Formula, Symmetry, Case, Method, Remark, Result
hexagonal La₃CoAlS₇, P6₃, magnetic ordering: ferromagnetic, MVS, -, net moment 0.25 μB/atom
MoWB, P4/mbm, -, BLYP, -, energy of formation -0.23 eV/atom
rhombohedral ordered Mg₀.₅Zn₀.₅S₀.₂₅Te₀.₇₅, R3m, -, PBEsol, -, elastic constant C33 86.46 GPa; elastic constant C44 13.55 GPa; Poisson's ratio (Hill average) 0.339; longitudinal speed of sound in a polycrystal 3.871 km/s; transverse speed of sound in a polycrystal 1.909 km/s; elastic Debye temperature 210.0 K
rhombohedral Zn₇S₂Te₅, R3m, -, PBEsol, -, energy of formation -0.46 eV/atom
tetragonal Mn₂FeSi, I4/mmm, -, PBEsol+SOC, doubtful, net moment 0.50 μB/atom
KRb5Ag2Br4, C2/m, -1.5% uniaxial strain along [100], RS-DDH, -, calculated smallest direct gap 3.291 eV
Ta2MnRu, P4/mmm, -, PBEsol, -, calculated band gap 0.00 eV
MoB-type WB, -, -, r2SCAN+rVV10, -, density of states within about 0.2 eV of the Fermi level 0.276 states/eV per atom
monoclinic MgSn₂O₃, C2/m, under biaxial strain of -2% in the (001) plane, rev-vdW-DF2, -, volume 16.7 Å³/atom
monoclinic ordered ZnSi₀.₂₅Ge₀.₇₅O₃, Cm, "ε_biax = +3% in the (010) plane, all other strains zero", PET-OMAD-S (machine-learned potential), -, "energy relative to the unstrained cell 5.525 meV/atom; mean in-plane stress, positive in tension 1.866 GPa"
hexagonal V₃Nb₃Ge₂Si, P-62m, NM calculation, LAK, -, calculated band gap 0.00 eV
trigonal Nb₃Cr₂Mo₄, P-3m1, in the Nb₃W₂Mo₄ lattice, r2SCAN, -, elastic constant C44 97.49 GPa; Poisson's ratio (Hill average) 0.320; longitudinal speed of sound in a polycrystal 5.672 km/s; transverse speed of sound in a polycrystal 2.916 km/s; elastic Debye temperature 383.1 K
Ge3SnC6, R3m, -, vdW-DF-cx, -, calculated band gap 0.00 eV
orthorhombic Nb₃SnC, Cmcm, under biaxial strain of +1% in the (100) plane, r2SCAN, -, longest distance from Nb to its first shell of neighbours 2.207 Å; strain normal to the (100) plane -1.219 %
tetragonal Cu₂NiSn, P4/mmm, -1.5% strain applied along the [110] axis, CHGNet 0.3.0 (machine-learned potential), -, lowest optical phonon at the zone centre (negative if imaginary) 67.82 cm⁻¹
trigonal LuAgMo₂O₈, P-3m1, under 15 GPa pressure, PBEsol, -, volume 13.6 Å³/atom